r2SCAN+rVV10 predicts that the etch step F(g) → F (on the site's own Si), with the surface's Ge-Si (the named bond) parted (the first reaction of F• near the Si-Ge back bond of (*Ge)2(*SiF)SiF; Ge in place of two of the site's Si neighbours) on Si(100)-(2×1):F with one F on each dimer atom (A = 1.18 nm² per surface cell) (remark: this method missed its lab check on barriers; a barrierless path may exist; a lower path may exist; another bond may react more easily; its electronic state is in doubt; semilocal DFT tends to lower or remove radicals' barriers; the etchant has already bound at the start; the path was followed in a higher electronic state; the saddle covers only part of the step; the saddle may be that of another motion) has a reverse barrier of 1.38 eV.
r2SCAN+rVV10 predicts that a Si dangling-bond trap with three C back-bonds near the nitridated SiO2/4H-SiC interface on the polar faces (0.7 Å into the 4H-SiC from interface 1, the Si face, (0001), of 4H-SiC against nitrided SiO2, total charge 0, reaction: Si-F + H2O → Si-OH + HF) (remark: one path at one site in one model; an end point may not be fully relaxed; not checked against measurements) has a reverse barrier of 1.47 eV.
RPBE predicts that an O vacancy near the interface of amorphous HfO2 on monolayer MoS2 (1.6 Å into the amorphous HfO2 from interface 2, total charge 0, reaction: the O vacancy + H2 → 2 H on its cations) (remark: one path at one site in one model; not checked against measurements) has a reverse barrier of 0.58 eV.
r2SCAN+rVV10 predicts that a Ge-centred dangling bond with Si₂Ge back-bonds near the SiO2/Si0.5Ge0.5(001) interface with Si0.5Ge0.5 at its own relaxed lattice constant (0.5 Å into the Si0.5Ge0.5 from interface 2, total charge 0, reaction: Ge-H + NH3 → Ge-NH2 + H2) (remark: one path at one site in one model; an end point may not be fully relaxed; not checked against measurements) has a reverse barrier of 0.25 eV.
rev-vdW-DF2//r2SCAN+rVV10 gives the etch step (*Ge)GeBr3 + HBr(g) → *GeH + GeBr4(g) (HBr breaking the last Ge-Ge back bond; once the site has reacted with 2 Br2) on Br-terminated Ge(100)-(2×1) (one Br per dimer atom) (1.28 nm² slab model) (remark: r2SCAN+rVV10 missed its lab check on barriers; a barrierless path may exist; a higher saddle may lie on the way; includes the strain of a crowded layer; may include the relief of strain in an etched pit; other bonds change too; the saddle covers only a later part of the step; the saddle covers only part of the step) a backward barrier from the surface-bound products of 1.87 eV.
rev-vdW-DF2//r2SCAN+rVV10 gives the reaction Hf(NEtMe)4 → Hf(NEtMe)3* + NEtMe* (dissociative adsorption) on bare wurtzite ZnO(10-10) (1.34 nm² cell) (remark: r2SCAN+rVV10 missed its lab check on barriers; a higher saddle may lie on the way; a lower path may exist; crowded by its periodic images; other bonds change too; the saddle covers only a later part of the step; the saddle covers only part of the step) a reverse activation energy from an intermediate of 0.49 eV.
r2SCAN+rVV10 predicts that the reaction SiH4(g) + Cl* → H* + SiH3Cl(g) (exchange with a surface group; the two bonds swap partners) at a surface Ge atom next to Ge on Si(001)-(2×1):Cl (lateral cell area of 2.36 nm²) (remark: not checked against measurements; a higher saddle may lie on the way; other bonds change too; the saddle covers only a later part of the step; the saddle covers only part of the step) has a backward barrier from the adsorbed products of 1.39 eV.
ωB97M-V//r2SCAN+rVV10 gives the etch step *HfBr3 + HBr(g) → *HfBr3-Br + H (on 1 O), where Br is shared with Hf and Hf (HBr splitting its H-Br bond; once the site has reacted with 3 HBr) on bare amorphous HfO2 (1.19 nm² cell) (remark: not checked against measurements; a higher saddle may lie on the way; a lower path may exist; a surface atom is also pulled from its site; one patch of a glass that a learned potential made; other bonds change too; the product isn't quite the equation's; the saddle covers only a later part of the step; the saddle covers only part of the step; the saddle may be that of another motion) a reverse barrier of 0.82 eV.
RPBE//r2SCAN+rVV10 predicts that the reaction N-TaCl4* + H → N-TaCl3* + HCl (ligand's removal by a hydrogen atom; following N-H* + TaCl5 → N-TaCl4* + HCl; the grafted Ta is bonded to one N of the surface) on θ-TaN(0001) with 1 ML NH on the bulk-continuation N sites (lateral cell area of 0.89 nm²) (remark: not checked against measurements; a structure isn't fully relaxed; its electronic state is in doubt; other bonds change too) has a backward barrier from the adsorbed products of 2.97 eV.
r2SCAN gives a germanium dangling bond back-bonded to three germanium atoms near the interface of GeO2 with Ge(001) (1.5 Å into the Ge from interface 2, total charge 0, reaction: Ge• + H2O → Ge-OH + H) (remark: one path at one site in one model; the end is hardly a minimum; the climb out of an intermediate well exceeds this barrier; more than one step, with one saddle converged; not checked against measurements) a reverse barrier of 0.01 eV.
HSE06-D3(BJ)//r2SCAN+rVV10 gives the reaction O-Zr(C5H5)(NMe2)2* + H2 → O-ZrH(C5H5)(NMe2)* + HNMe2 (co-reactant's ligand exchange; following O-H* + ZrCp(NMe2)3 → O-Zr(C5H5)(NMe2)2* + HNMe2; the grafted Zr is bonded to one O of the surface) on α-cristobalite SiO2(101) with 4.9 single silanols per nm² (1.63 nm² cell) (remark: r2SCAN+rVV10 missed its lab check on barriers; other bonds change too) a backward activation energy from the adsorbed product complex of 1.04 eV.
r2SCAN predicts that a regular Si–O bond near the nitrided SiO2/Si(001) interface (0.9 Å into the amorphous SiO2 from interface 1, total charge 0, reaction: among the atoms of Si-O + H2O, a step that breaks O-H and forms Si-O and O-H) (remark: one path at one site in one model; a more direct path may be much lower; a higher saddle may be missing; not checked against measurements) has a reverse barrier of 0.52 eV.